Calculated properties

Crystal & Case & Functional & Remark & d_min(Al–Ni) [angstrom] & Length of the longest aluminum–nickel bond [angstrom] & Minimum Al–Al bond length [angstrom] & Upper end of the Al–Al bond-length range [angstrom] & Interatomic distance of the Al-C bond (substrate to adsorbate) [angstrom] \\
\hline
bare NiAl(110) & surface Al atom (bonded to 6 Ni and 3 Al, and to C of the adsorbate; 0.1 Å below the adsorbate-free surface's top heavy atom) beside reacted hexafluorobutadiene (split into 2 × F (on Al) and C4F4 (on Al and Ni)), coverage 1.08 per nm² & r2SCAN+rVV10 & other products may be lower & 2.43 & 2.54 & 2.79 & 2.89 & 2.25 \\